{"formula": "ordered Hf0.5Zr0.5O2", "sg": "Pc", "case": "Sc substituting for Hf (ScHf), polar orthorhombic phase, Hf and Zr in alternate (001) planes, charge +1, spin 1, about C1 symmetry, nucleus: Zr with 7 O at 2.10 to 2.24 Å, 2.16 Å from the atom with the most spin", "xc": "r²SCAN on HSE06 geometries", "remark": "a lower, rearranged state exists; the isotropic part lacks core polarization; in a test radical the isotropic part was over 25% off the all-electron value", "axial hyperfine parameter b of ⁹¹Zr (defined by A∥ = a + 2b) [MHz]": 0.28}
{"formula": "zincblende gallium(III) arsenide", "case": "Mg–Se complex (MgGa–SeAs), minimum-energy configuration at every charge state", "xc": "HSE06", "lowest eigenvalue of the elastic dipole tensor in charge state 0 (positive for lattice expansion) [eV]": 3.3, "median of the three elastic dipole tensor eigenvalues for the defect with charge 0 (positive when the crystal tends to expand) [eV]": 4.2, "largest principal value of the elastic dipole tensor in charge state 0 (positive for lattice expansion) [eV]": 4.2}
{"formula": "2H-aluminum nitride", "case": "Ca–Ca complex (CaAl–CaAl), charge +1, spin 3/2, about C1 symmetry, nucleus: N with 2 Al at 1.85 to 1.86 Å and 2 Ca at 2.22 to 2.28 Å, with the most spin", "xc": "HSE06", "remark": "the ground state is unsure", "¹⁴N principal hyperfine coupling constant (smallest in magnitude) [MHz]": -6.30, "¹⁴N principal hyperfine coupling constant (middle by magnitude) [MHz]": -6.69, "¹⁴N HFC tensor principal value of greatest magnitude [MHz]": 29.5, "core spin-polarisation contribution to the ¹⁴N Fermi contact term [MHz]": -12.0}
{"formula": "hydroxylated anatase TiO2(001), with 4.7 terminal OH per nm²", "case": "reaction O-H* + O-Ti(OMe)3* → (O)2Ti(OMe)2* + MeOH (later ligand exchange; following O-H* + Ti(OMe)4 → O-Ti(OMe)3* + MeOH; the grafted Ti is bonded to one O and one OH of the surface), 1.28 nm² cell", "xc": "RPBE//r²SCAN+rVV10", "remark": "not checked against measurements; may be largely strain; other bonds change too", "energy change of reaction, final state = separated products [eV]": 0.67, "E_des of the gaseous product [eV]": -0.30}
{"formula": "amorphous gallium zinc oxide with an atomic Ga:Zn ratio of 5:1", "case": "O atom (bonded to 3 Ga; 3.36 Å from the defect) at an O vacancy holding two H (charge 0; as two H on metals; the missing O was bonded to 3 Ga; nearest metals Ga at 1.7 Å, Ga at 1.9 Å, Ga at 2.3 Å, Ga at 3.3 Å and Ga at 3.4 Å)", "xc": "LAK on r²SCAN geometries", "remark": "such values missed their lab check; a learned potential made the glass", "¹⁷O quadrupolar coupling constant C_Q [MHz]": 5.37}
{"formula": "molybdenum(IV) sulfide (MoS2)", "case": "S primary knock-on atom (PKA), 2H polytype, 3-fold Mo-coordinated, 150-atom supercell at 0 K, r2SCAN+rVV10 lattice constants, recoil along [-0.18 -0.82 1 0.12], 50° from the nearest bond direction, impact parameter 0.8 Å to the Mo atom 3.9 Å ahead, single trajectory at a 24.8 eV recoil", "xc": "r²SCAN molecular dynamics", "residual Mo vacancy count": 0.00, "residual S vacancy count": 1, "final N_int + N_off-site + N_antisite": 1, "number of same-species replacements": 0.00, "final displacement of the primary knock-on atom [Å]": 4.1}
{"formula": "zinc-blende ZnSe", "sg": "F-43m", "case": "N on Se's site next to a vacancy of Se, charge +1, Cs symmetry, atom: the defect's N, with 4 Zn as neighbours", "xc": "r2SCAN", "remark": "the structure may be metastable in r2SCAN", "largest eigenvalue of the on-site force-constant matrix (all other atoms held fixed) [eV/Å²]": 17.4, "on-site IFC (intermediate axis, other atoms fixed) [eV/Å²]": 14.6, "smallest eigenvalue of the on-site force-constant matrix with all other atoms held fixed [eV/Å²]": 12.0}
{"formula": "low-cristobalite SiO2(101) (single-silanol coverage: 4.9 nm⁻²)", "case": "band of the rock of CH3 bonded to N (the 2nd highest in wavenumber of 3 such; 2 modes per cell) at the reacting site after the step O-SiMe3* + ZrCp(NMe2)3 → O-Zr(C5H5)(NMe2)2* + SiMe3(NMe2) (earlier: SiMe3(NMe2) binds at O-H and loses NMe2 as HNMe2), slab model with a cell area of 1.6 nm²", "xc": "r²SCAN+rVV10", "remark": "such values missed their lab check in r2SCAN+rVV10; the product may have lower forms", "lowest harmonic frequency in the band [cm⁻¹]": 1142, "highest harmonic normal-mode frequency within the band [cm⁻¹]": 1158}
{"formula": "germanium-doped c-BN (F-43m) (Ge on 6.25% of B sites, 5.3×10²¹ Ge atoms per cm³)", "case": "neutral dopants on a regular lattice, r2SCAN cell of the dopant-free crystal, SOC off", "xc": "r2SCAN", "remark": "the same calculation in HSE06 missed its lab check; the Fermi level is uncertain", "Fermi energy measured from the top of the valence band [eV]": 5.854}
{"formula": "a shorted capacitor of tetragonal (P4mm) PbZr0.5Ti0.5O3 (001) between Au(001) electrodes", "case": "16 cation planes thick, ending in (Zr,Ti)O2 below and PbO above, ordered alloy, fcc Au strained to fit the film, abrupt single-domain model, polarized away from the top interface, at the interface that the polarization points toward", "xc": "r²SCAN+rVV10", "remark": "not checked against measurements", "interface distance d from the film's terminal cations to the electrode's first atomic layer [Å]": 2.42, "corrugation of the electrode plane nearest the film [Å]": 0.02, "Bader charge per unit area of the electrode half nearer the interface [e/nm²]": -2.29, "Bader atomic charge averaged over the film's outermost O atoms [e]": -1.24, "maximum O–cation rumpling at the film's termination (positive for O outward) [Å]": -0.36}
{"formula": "tetragonal (P42/nmc) ZrO2 with uncompensated vacancies on 1.56% of the O sites", "case": "clamped to the polar phase's (001) plane at 0% biaxial strain, in its own lowest orientation, Zr32O63 cell", "xc": "r²SCAN+rVV10", "remark": "this method missed its lab check", "ΔE relative to the polar Pca2_1 film [meV per formula unit]": 30.2}
{"formula": "In-Ga-Zn oxide (amorphous, 1:3:6 metal atomic ratio)", "case": "Zn atom (bonded to 4 O; 2.75 Å from the defect) at an O vacancy (charge 0; the missing O was bonded to 1 In, 1 Ga and 2 Zn; nearest metals Zn at 1.6 Å, Zn at 1.7 Å, In at 2.2 Å, Ga at 2.4 Å and Zn at 2.8 Å)", "xc": "LAK on r²SCAN geometries", "remark": "such values missed their lab check; a learned potential made the glass", "⁶⁷Zn quadrupole coupling constant (C_Q) [MHz]": 29.2}
{"formula": "4H-silicon carbide", "case": "Sc–vacancy complex (ScSi–VC), hexagonal C site plus cubic (k) Si site, M(q = 0) = 1 μ_B, M(q = -1) = 0 μ_B", "xc": "DD-r²SCAN + one-dimensional multiphonon theory with HSE06 coupling", "remark": "the spin is unsure; a lower electronic state was found; such values missed their lab check badly, and real capture can be far faster", "direct non-radiative multiphonon capture cross-section for electrons at 300 K, defect initially in charge state 0 [cm²]": 5.9e-18}
{"formula": "free-standing TiO2 in the rutile structure (P42/mnm, (110) slab, thickness = 6 cation layers)", "case": "2×1 cell, bare, 1 Be and 1 V_O per 38 Å² cell with Be substituted for Ti, dopants in the middle layers", "xc": "r²SCAN+rVV10", "remark": "not checked against measurements; the k-mesh can miss a band edge", "ionisation energy on the higher-vacuum-level side [eV]": 7.80, "ionisation energy on the lower-vacuum-level side [eV]": 7.70, "EA (higher-vacuum-level surface) [eV]": 5.38, "electron affinity (E_vac − E_C), lower-E_vac surface [eV]": 5.28, "calculated E_gap (counting any surface states) [eV]": 2.4}
{"formula": "reaction Al(EtCp)Cl2* → AlCl2* + (EtCp)* on Al-terminated NiAl(100)", "xc": "harmonic transition-state theory on rev-vdW-DF2", "remark": "this method missed its lab check on barriers", "common logarithm of the rate constant of the back reaction in s⁻¹ per site, at 300 °C and unit coverages": 8.1, "log10 of the reaction probability per gas-surface collision at 300 °C": 0.0}
{"formula": "monoclinic gallia", "case": "Cl–Li complex (ClO–LiGa), charge 0, spin 1/2, on the Ga site with 4 O at a mean 1.84 Å and the O site with 3 Ga at a mean 1.91 Å, about C1 symmetry, nucleus: Cl with 1 Li at 2.27 Å and 2 Ga at 2.33 to 2.35 Å, part of the defect, 3.01 Å from the atom with the most spin", "xc": "DD-PBE0 on HSE06 geometries", "C_Q(³⁵Cl) [MHz]": 16.8, "spin-up minus spin-down electron count in the atom's Voronoi cell [electrons]": 0.011}
{"formula": "gaseous NbF3", "case": "name: niobium trifluoride", "xc": "binary-encounter-Bethe (BEB) theory on G0W0 levels//ωB97X-D3(BJ)", "remark": "not checked against measurements; a ground state's spin is unsure", "total ionization cross section at an incident electron energy of 70 eV [Å²]": 7.87, "total ionization cross section at an incident electron energy of 100 eV [Å²]": 8.23, "total ionization cross section at an incident electron energy of 200 eV [Å²]": 7.33, "total ionization cross section at an incident electron energy of 500 eV [Å²]": 4.75, "total ionization cross section at an incident electron energy of 1000 eV [Å²]": 3.00}
{"formula": "amorphous indium gallium oxide with an atomic In:Ga ratio of 1:2", "case": "Ga atom (bonded to 4 O; 3.59 Å from the defect) at interstitial H (charge -1; as H on metal; nearest metals Ga at 1.6 Å, In at 2.5 Å, Ga at 2.7 Å, Ga at 2.8 Å and In at 3.5 Å)", "xc": "HSE06 on r²SCAN geometries", "remark": "such values missed their lab check; a learned potential made the glass; usually not the lowest form at this charge; includes a lasting rearrangement of the glass", "⁷¹Ga quadrupolar coupling constant C_Q [MHz]": -16.1}
{"formula": "unsupported orthorhombic GeO2(100) film (α-PbO2 type, Pbcn, 6 cation layers)", "case": "planes indexed using lattice constants 4.3, 5.3, 4.8 Å, after adsorption of 3 H2O on each face of the 25 Å² cell", "xc": "r²SCAN+rVV10", "remark": "not checked against measurements; some molecules are loosely bound and turn easily; sensitive to the arrangement of H", "average Bader charge per cation in cation layer 1 from the higher-E_vac surface [e]": 2.58, "average Bader charge per cation in cation layer 2 from the higher-E_vac surface [e]": 2.59, "average Bader charge per cation in cation layer 3 from the higher-E_vac surface [e]": 2.59, "average Bader charge per cation in cation layer 4 from the higher-E_vac surface [e]": 2.59, "average Bader charge per cation in cation layer 5 from the higher-E_vac surface [e]": 2.59, "average Bader charge per cation in cation layer 6 from the higher-E_vac surface [e]": 2.58}
{"formula": "amorphous indium zinc oxide with an atomic In:Zn ratio of 1:1", "case": "Zn atom (bonded to 3 O; to 4 O without the defect; 2.40 Å from the defect) at an O vacancy holding one H (charge +1; as H on metal; the missing O was bonded to 1 In and 2 Zn; nearest metals Zn at 1.8 Å, In at 2.1 Å, Zn at 2.4 Å, Zn at 3.4 Å and Zn at 3.5 Å)", "xc": "r2SCAN", "remark": "not checked against measurements; a learned potential made the glass; the structure isn't a minimum in HSE06; without the cell's charged background, about 0.2 eV higher per unit of positive charge; with the core hole its sign may differ", "initial-state Zn 1s binding energy relative to the average for zinc in the defect-free film [eV]": 1.05, "initial-state Zn 1s core-level shift (CLS) from the same atom's binding energy in the pristine structure [eV]": 1.00}
{"formula": "baddeleyite-type hafnium dioxide", "case": "Ta–Y complex (TaHf–YHf), charge +1, spin 1/2, about C1 symmetry, nucleus: Y with 7 O at 2.16 to 2.37 Å, part of the defect, 2.37 Å from the atom with the most spin", "xc": "DD-PBE0 on HSE06 geometries", "remark": "the isotropic part lacks core polarization", "isotropic part of the ⁸⁹Y hyperfine tensor [MHz]": 2.44, "⁸⁹Y uniaxial hyperfine constant (A∥ − a_iso)/2 [MHz]": -0.25}
{"formula": "prereaction complex for gas-phase formation of W(CH3O)3Cl2 and HCl from W(CH3O)2Cl3 and CH3OH by protonolysis", "case": "S = 1/2", "xc": "ωB97X-D3(BJ)", "hydrogen–chlorine distance for the bond that the reaction forms [Å]": 2.42, "Mayer bond index of the H-Cl bond that the reaction creates": 0.06}
{"formula": "0.25 ML O(fcc)/Ir(111)-(2×2)", "case": "Cl atom (in Cl4Nb; bonded to Nb, and to Ir of the surface; Cl-Nb 2.82 Å, Cl-surface Ir 2.41 Å) of reacted NbCl5 (split into Cl4Nb (on Ir and O) and Cl (on Ir)), 0.98 nm⁻² coverage", "xc": "r²SCAN ΔSCF on r²SCAN+rVV10 geometries", "remark": "its lab check passed, but had no case like this; other products may be lower", "E_B(Cl 2p3/2) (E_F = 0, calibrated to one experimental line) [eV]": 197.44}
{"formula": "m-zirconium oxide", "case": "Al–Hf complex (AlZr–HfZr), charge 0, spin 1/2, about C1 symmetry, nucleus: O with 1 Al at 2.11 Å and 2 Zr at 2.32 to 2.33 Å, with the most spin", "xc": "HSE06", "remark": "a lower, rearranged state exists", "¹⁷O Fermi contact term [MHz]": -49.1, "uniaxial hyperfine constant b of the oxygen-17 nucleus (A∥ = a + 2b) [MHz]": -130, "nuclear quadrupole coupling constant of ¹⁷O [MHz]": -14.7, "η_Q": 0.26, "spin-up minus spin-down electron count in the atom's Voronoi cell [electrons]": 0.894, "spin-up minus spin-down s occupation in the atom's PAW sphere [electrons]": 0.013}